Computed values

When an O atom (bonded to 2 In and 2 Zn; 2.51 Å from the defect) at an O vacancy (charge 0; the missing O was bonded to 2 In and 1 Zn; nearest metals In at 1.8 Å, In at 1.9 Å, Zn at 2.0 Å, Ga at 3.0 Å and Zn at 3.4 Å) in amorphous InGaZnO4 (cooled at 3 K/ps) is calculated with LAK on r²SCAN geometries (remark: such values missed their lab check; a learned potential made the glass), the ¹⁷O C_Q is -4.31 MHz.
We ran r2SCAN meta-GGA on an O atom (bonded to 3 In and 1 Zn; 3.04 Å from the defect) at interstitial H (charge -1; as H on metal; nearest metals In at 1.7 Å, In at 2.2 Å, Zn at 2.3 Å, Zn at 3.4 Å and In at 3.5 Å) in a-In–Ga–Zn–O with cation ratio In:Ga:Zn = 10:1:1 (remark: such values missed their lab check; a learned potential made the glass; usually not the lowest form at this charge; includes a lasting rearrangement of the glass) and found that its ¹⁷O C_Q is 1.94 MHz and its EFG tensor asymmetry is 0.69.
When an O atom (bonded to 3 Ga; 3.51 Å from the defect) at an O vacancy (charge +2; the missing O was bonded to 3 Ga; nearest metals Ga at 1.7 Å, Ga at 2.1 Å, Ga at 2.2 Å, Ga at 2.4 Å and Ga at 3.2 Å) in amorphous In-Ga oxide (In:Ga = 1:5) is calculated with LAK on r²SCAN geometries (remark: such values missed their lab check; a learned potential made the glass), the ¹⁷O C_Q is 5.47 MHz.
We ran r2SCAN meta-GGA on an O atom (bonded to 1 In and 3 Zn; 3.02 Å from the defect) at an O vacancy (charge 0; the missing O was bonded to 1 In, 1 Ga and 2 Zn; nearest metals Ga at 1.7 Å, In at 1.9 Å, Zn at 2.4 Å, Zn at 2.9 Å and Zn at 2.9 Å) in a-In–Ga–Zn–O with cation ratio In:Ga:Zn = 3:1:2 (remark: such values missed their lab check; a learned potential made the glass; includes a lasting rearrangement of the glass) and found that its ¹⁷O C_Q is 4.62 MHz and its EFG tensor asymmetry is 0.22.
When an O atom (bonded to 1 Ga and 2 Zn; 3.08 Å from the defect) at an O vacancy holding one H (charge +1; as H on metal; the missing O was bonded to 1 In, 1 Ga and 2 Zn; nearest metals In at 2.0 Å, Zn at 2.3 Å, Zn at 2.4 Å, Ga at 2.7 Å and Zn at 3.5 Å) in a-In–Ga–Zn–O with cation ratio In:Ga:Zn = 1:1:2 is calculated with HSE06 on r²SCAN geometries (remark: such values missed their lab check; a learned potential made the glass; includes a lasting rearrangement of the glass), the ¹⁷O C_Q is 5.27 MHz.
We ran LAK on r²SCAN geometries on an O atom (bonded to 2 In, 1 Ga and 1 Zn; 3.05 Å from the defect) at interstitial H (charge -1; as H on metal; nearest metals In at 1.7 Å, Zn at 1.9 Å, Ga at 2.3 Å, Ga at 2.9 Å and In at 3.3 Å) in a-In–Ga–Zn–O with cation ratio In:Ga:Zn = 1:3:2 (remark: such values missed their lab check; a learned potential made the glass; usually not the lowest form at this charge) and found that its ¹⁷O C_Q is 4.02 MHz.
We ran r2SCAN meta-GGA on an O atom (bonded to 4 Zn; 3.66 Å from the defect) at an O vacancy (charge +2; the missing O was bonded to 1 Ga and 3 Zn; nearest metals Zn at 2.2 Å, Zn at 2.4 Å, Ga at 2.4 Å, Zn at 2.6 Å and Ga at 3.1 Å) in amorphous In-Ga-Zn oxide (In:Ga:Zn = 1:1:4) (remark: such values missed their lab check; a learned potential made the glass) and found that its ¹⁷O C_Q is 2.99 MHz and its EFG tensor asymmetry is 0.38.
We ran HSE06 on r²SCAN geometries on an O atom (bonded to 1 Ga and 3 Zn; 3.01 Å from the defect) at interstitial H (charge -1; as H on metal; nearest metals Ga at 1.6 Å, Zn at 2.4 Å, Ga at 3.0 Å, Ga at 3.2 Å and Zn at 3.3 Å) in amorphous Ga-Zn mixed oxide with a molar Ga-to-Zn ratio of 1:1 (remark: such values missed their lab check; a learned potential made the glass; usually not the lowest form at this charge) and found that its ¹⁷O C_Q is 3.24 MHz.